Within r²SCAN+rVV10, an atomically thin sheet of ordered In0.875Ga0.125Se (R3m) (2-layer stack) (remark: doubtful) is found to have an ionization energy of 6.0 eV.
Within PBEsol, a (10-11) slab of CrMgO3 (R-3) (8.2 Å slab) is found to have a net spin moment of 0.4 μB per atom.
Within r2SCAN, I_S (next to 4 Zn) in CdS2Se3Zn4 (Imm2) (1 of 6 replaced) is found to have a theoretical widest DOS gap near the Fermi level E_F of 1.575 eV and a theoretical energy gap between occupied and unoccupied states of 0.000 eV.
The (11-20) surface of FeCo4Ni3 (R3m) (4.9 Å film) was studied in GAM, where its density of electronic states g(E) within roughly 0.2 eV on either side of the Fermi level equals 1.243 states/eV per atom, its degree of spin polarisation around E_F equals -78.61 % and its largest local magnetic moment (spin contribution) equals 3.057 μB.
Within r2SCAN, Nb_Hf in hexagonal hafnium diboride (1 of 8 replaced) is found to have a ΔE_sub of 0.9 eV.
Within PBEsol, a (110) slab of CuHfRhZn (F-43m) (8.7 Å slab) is found to have a vacuum work function of 4.5 eV.
Neutral v_Ca in As4Ca2Ni3Pd (P-4m2) (30-atom simulation cell) was studied in HSEsol, where its density of electronic states g(E) within roughly 0.4 eV on either side of the Fermi level equals 0.446 states/eV per atom.
Within HSE06, IO6RhSr (P312) is found to have a cell volume per atom of 14 Å3/atom.
A (001) slab of tetragonal caesium perrhenate (I41/amd) (14.7 Å slab) was studied in LDA, where its conduction band minimum below the vacuum level equals 3.5 eV.
Pd_Y in yttrium vanadate (YVO4) (I41/amd) (1 of 8 replaced) was studied in r²SCANh, where its theoretical widest DOS gap near the Fermi level E_F equals 2.249 eV, its theoretical energy gap between occupied and unoccupied states equals 2.249 eV, its M_tot per cell equals 1 μB and its largest local magnetic moment (spin contribution) equals 0.615 μB. Measurements on undoped YVO4 (I41/amd) find a band gap of 3.7 eV (phosphor host, Eu activated).
Within r2SCAN, neutral Al_As (site 4 of 4) in ordered Ga0.25Al0.75As (P3m1) (32-atom simulation cell) (remark: doubtful) is found to have a M_tot per cell of 0.221 μB and a largest local magnetic moment (spin contribution) of 0.019 μB.
Within SCAN, neutral v_Ge (site 3 of 3) in Al3Ba2Ge4Mg (P-4m2) (30-atom simulation cell) is found to have a density of electronic states g(E) within roughly 0.4 eV on either side of the Fermi level of 0.310 states/eV per atom.